Computed values

1. TiSe2, (001) film, about 8 Å thick: hybrid DFT (HSE06) computed Eg^dir 0.363 eV
2. cesium sodium zinc sulfide (CsNaZnS2), film with its surfaces parallel to the (001) planes, slab thickness of about 8 Å, indexed in the ordered cell, S atoms nearest the surface replaced with O: hybrid DFT (HSE06) computed band gap 3.07 eV
3. tetragonal Ir-Cu compound IrCu in P4/nmm: DFT (r2SCAN) unit-cell edge length a 2.717 angstrom, unit-cell parameter c 7.023 angstrom, density 16.38 g cm⁻³, mean nearest-neighbor separation 2.566 angstrom, min. internuclear distance 2.490 angstrom
4. hexagonal W-Al compound WAl5 in P6_322, Re replacing Al (site 2 of 3), doped with 10% rhenium: SCAN density of electronic states g(E) within roughly 0.4 eV on either side of the Fermi level 0.339 states/eV per atom
5. orthorhombic barium copper phosphide (BaCu2P4) in Fddd: DFT (r2SCAN) density of electronic states g(E) within roughly 0.4 eV on either side of the Fermi level 0.148 states/eV per atom
6. Pd9Cu2Bi in P4/mmm: rev-vdW-DF2 density of electronic states g(E) within roughly 0.4 eV on either side of the Fermi level 0.849 states/eV per atom
7. monoclinic CaMgLa4Se3S3 in P2/m: DFT (r2SCAN) density 5.175 g cm⁻³, mean nearest-neighbor separation 2.846 angstrom, unit-cell edge length a 7.170 angstrom, unit cell dimension b 4.155 angstrom, unit-cell parameter c 10.27 angstrom, interaxial angle β in the conventional cell 90.45 deg
8. TaRu5 in C2/c, neutral Ta vacancy, 36-atom cell: DFT (r2SCAN) density of electronic states g(E) within roughly 0.4 eV on either side of the Fermi level 0.996 states/eV per atom
9. trigonal rubidium cobalt bismuth chloride (RbCoBiCl6) in P312, (11-20) facet, 6.7-Å-thick slab: r²SCAN+rVV10 (remark: doubtful: the result may have an error that comes from the set-up or the analysis) maximum local spin moment 2.557 μB
10. orthorhombic antiperovskite Ba3SiO, (001) facet, 11.1-Å-thick slab: hybrid DFT (HSE06) specific surface energy 0.43 J/m2
11. orthorhombic WMoS2Se2 in Pmn2_1, Cr replacing W, substitution level 1/4: SCAN+rVV10 (remark: doubtful: it includes the strain energy of another functional's geometry) substitution energy E_sub 0.69 eV
12. monoclinic Ga6PAs5 in C2, (100) facet, 6.0-Å-thick slab: hybrid DFT (HSE06) electron affinity 4.62 eV
13. orthorhombic Pd-Ag compound Pd5Ag3 in Fmmm, (110) facet, 11.4-Å-thick slab: optB88-vdW (remark: doubtful: it includes the strain energy of another functional's geometry) specific surface energy 1.31 J/m2
14. orthorhombic In2AlGaNAs3 in Aem2: DFT (r2SCAN) density 5.382 g cm⁻³, mean nearest-neighbor separation 2.264 angstrom, unit-cell edge length a 7.922 angstrom, unit cell dimension b 7.972 angstrom, unit-cell parameter c 11.04 angstrom, mean shortest distance from Al to any other atom 1.898 angstrom
15. LuAu3 in Pmmn: LDA (VWN) density of electronic states g(E) within roughly 0.4 eV on either side of the Fermi level 0.352 states/eV per atom
16. TiSiC2 in Pmc21, (110) surface, 11.4 Å film: DFT (r2SCAN) electron affinity 3.41 eV
17. fcc nickel, substitutional Re impurity, substitution level 1/27: DFT (r2SCAN) substitution energy E_sub 0.51 eV
18. cubic Ir-Sn compound Ir3Sn7 in Im-3m: DFT (r2SCAN) density of electronic states g(E) within roughly 0.4 eV on either side of the Fermi level 0.236 states/eV per atom
19. MgPb3S4 in C2/m, Ga substituting for Mg, 1 in 6: hybrid DFT (HSE06) (remark: doubtful: it includes the strain energy of another functional's geometry) substitution energy E_sub 2.77 eV
20. monoclinic GaAlPSb in Cm, (010) facet, 10.2-Å-thick slab: r²SCAN+rVV10 ionization potential 5.04 eV
21. tetragonal Mg-Hf-Ir compound MgHf2Ir3 in P4/mmm, (101) facet, 15.0-Å-thick slab: r²SCAN+SOC WF 3.64 eV
22. rhombohedral tin arsenide (SnAs) in R3m, two-dimensional structure, number of layers: 3: PBEsol+D3 ionization potential 4.66 eV
23. Y6NiSb2 in P-62m, Ta substituting for Y (11-fold site), 1 in 18: hybrid DFT (HSE06) density of electronic states g(E) within roughly 0.4 eV on either side of the Fermi level 0.538 states/eV per atom, spin polarisation near the Fermi level 17.02 %, maximum local spin moment 0.779 μB
24. monoclinic zirconium cobalt silicide (ZrCoSi) in P2_1/m, (010) facet, 3.8-Å-thick slab: DFT (r2SCAN) density of electronic states g(E) within roughly 0.2 eV on either side of the Fermi level 0.561 states/eV per atom
25. TaPt in Cmcm: DFT-PBEsol atomic volume 16.3 A^3/atom
26. trigonal vanadium copper phosphide (V6CuP) in P3: DFT (r2SCAN) density of electronic states g(E) within roughly 0.4 eV on either side of the Fermi level 1.055 states/eV per atom
27. Y2MnIr4Si3 in P-4m2, Zr substituting for Y, 1 in 8: DFT (r2SCAN) (remark: not the ground state) density of electronic states g(E) within roughly 0.4 eV on either side of the Fermi level 0.500 states/eV per atom, spin polarisation near the Fermi level -4.73 %, total magnetic moment per cell 14.01 μB, maximum local spin moment 3.620 μB
28. AcOBr in P4/nmm, (101) surface, 11.1 Å film: hybrid DFT (HSE06) mean nearest-neighbor separation 2.680 angstrom, separation of the film's two opposite outermost atomic planes 10.03 angstrom, min. internuclear distance 2.280 angstrom
29. rhombohedral sodium actinium telluride (NaAcTe2) in R-3m, neutral vacancy on the Na sublattice, supercell size: 28 atoms, reference: pure elements: DFT (r2SCAN) (remark: doubtful) E_f 3.20 eV
30. FeSi in Pm-3m: EV93 density of electronic states g(E) within roughly 0.4 eV on either side of the Fermi level 0.503 states/eV per atom
31. damiaoite (PtIn2), Cd replacing Pt, doped with 25% cadmium: DFT (r2SCAN) density of electronic states g(E) within roughly 0.4 eV on either side of the Fermi level 0.373 states/eV per atom
32. orthorhombic Mn-Fe-Ni compound MnFe2Ni3 in Amm2: hybrid DFT (HSE06) computed band gap 0.00 eV